compound  space group  system  functional  result
Mg₂ScZrAu₂In₂  P4̄m2, #115  -  DFT (PBEsol)  C33 119.8 GPa; C44 49.95 GPa; Poisson's ratio (Voigt–Reuss–Hill average) 0.349; aggregate compressional wave velocity V_P 3.938 km s⁻¹; polycrystalline transverse sound velocity 1.896 km s⁻¹; θ_D from the mean sound velocity 235.3 K
palladium boride (Pd₂B)  C2/m, #12  constrained to the Ni₂B lattice  r2SCAN meta-GGA  lowest q = 0 optical phonon frequency ν_opt (minus sign if imaginary) 234.2 cm^-1